Calculated properties

1. thortveitite-type Mg2As2O7 (space group C2/m): r²SCANh net magnetization 0.00 Bohr magnetons per atom
2. Bi1 Pt1 Se1 (space group P213): DFT-r2SCAN mean atomic volume 22.9 Å³ per atom
3. Nb1 O4 Sr2 (space group I4/mmm), (1 1 0) surface: DFT-r2SCAN surface energy per unit area 0.98 J m⁻²
4. O4 Sn1 Zr1 (space group Cmmm): an optimally tuned hybrid (PBE-based, with a spin-orbit correction) calculated direct–fundamental bandgap difference (optimally tuned hybrid functional) 0.00 eV
5. Lu3 O7 Ta1 (space group C2221), (0 1 1) surface: DFT-r2SCAN E_vac − E_VBM 6.32 eV
6. Ba3Ag3Cd8 (space group Immm): DFT-r2SCAN calculated energy gap 0.00 eV
7. Nd5Mg2 (space group C2/c): r²SCAN+rVV10 calculated density 5.81 g/cm3, E_hull (compound itself excluded from the hull) 37 meV/atom, N(EF) 1.13 per eV per atom
8. Bi2MnS4 (space group C2/m): r²SCAN+rVV10 bulk modulus B 42 GPa
9. MgMnTe2 (space group I-42d): PBEsol+U, on the structure from r²SCAN, of the electrons alone, at long wavelengths birefringence 0.004, refractive index 2.474
10. B1 Sb3 Ti5 (space group P63/mcm), (21-30) surface: DFT-r2SCAN surface energy per unit area 1.24 J m⁻²
11. Fe3 Ni1 P2 (space group P-62m): DFT-r2SCAN formation energy from the elements -0.38 eV/atom
12. C3 Hf1 Ta2 (space group Immm): Eliashberg theory (on r²SCAN's linear response, with PBEsol's spin-orbit correction) r2SCAN superconducting coherence length in the clean limit, including any spin-orbit correction 126 nm, product λ⟨ω²⟩ of EPC constant and mean square phonon frequency in r2SCAN, with any SOC correction 1170 meV², logarithmic moment ω_log of the Eliashberg spectral function at the r2SCAN level, after any spin-orbit correction 23.9 meV
13. normal spinel MgIn2S4: a thermal average over PBEsol's bands (fitted to HSE06's, with spin-orbit coupling) HSE06 hole conductivity mass m*_cond 2.026 mₑ
14. In5 Se7 Tl1 (space group P21/m): r²SCAN+rVV10 formation energy from the elements -0.67 eV/atom
15. Zr4Si3Sb5 (space group P-4m2): Eliashberg theory (on r²SCAN's linear response, with PBEsol's spin-orbit correction) Sommerfeld constant from r2SCAN with any spin-orbit coupling correction included 10.83 mJ/(mol K²), r2SCAN superconducting critical temperature from the anisotropic Eliashberg equations with any spin–orbit coupling (SOC) correction applied 0.0 K, λep 0.33, isotropic Eliashberg Tc 0.0 K, product λ⟨ω²⟩ of EPC constant and mean square phonon frequency in r2SCAN, with any SOC correction 148 meV², logarithmic moment ω_log of the Eliashberg spectral function at the r2SCAN level, after any spin-orbit correction 18.2 meV
16. Al3 Sc4 Zn1 (space group R-3m), (10-17) surface: DFT-r2SCAN surface energy per unit area 1.65 J m⁻²
17. Li2 O3 Ti1 (space group C2/m): DFT-HSE06 net magnetization 0.00 Bohr magnetons per atom
18. rock-salt RbBr (space group Fm-3m), (311) surface: DFT-r2SCAN surface energy per unit area 0.23 J m⁻²
19. Zn2SbI (space group I-42d): DFT-r2SCAN mean atomic volume 31.0 Å³ per atom
20. Ba3 Hf1 O15 Ta4 (space group Pc): DFT-r2SCAN net magnetization 0.00 Bohr magnetons per atom
21. Al2 Mg3 Ni4 (space group P-3m1): DFT-r2SCAN mean atomic volume 13.3 Å³ per atom
22. Na2 O3 Zn2 (space group P43212), temperature: 100: DFT-r2SCAN c-axis lattice thermal conductivity at 100 K from the Boltzmann transport equation with r2SCAN 13.51 W/m-K
23. Ba1 O4 Sn3 (space group P-62c), (10-12) surface: DFT-r2SCAN surface energy per unit area 0.62 J m⁻²
24. Sr2Zn3As2O2 (space group I4/mmm), (103) surface: DFT-r2SCAN surface energy per unit area 0.74 J m⁻²